First-principles data

* 4H-silicon carbide, B–P complex (BC–PC), 4H polytype, charge +1, spin 1/2, on the quasi-cubic site of C and the quasi-cubic site of C, about C1 symmetry, nucleus: Si with 4 C at 1.88 to 1.90 Å, 4.76 Å from the atom with the most spin: PBEsol on HSE06 geometries ∫(ρ↑ − ρ↓) dV over the atom's Voronoi cell 0.013 electrons
* wurtzite gallium nitride in P6_3mc, No. 186, Be–vacancy complex (BeGa–VGa), charge -1, spin 3/2, about C1 symmetry, nucleus: Ga with 4 N at 1.93 to 1.95 Å, 3.93 Å from the atom with the most spin: DD-PBE0 on HSE06 geometries ∫(ρ↑ − ρ↓) dV over the atom's Voronoi cell -0.003 electrons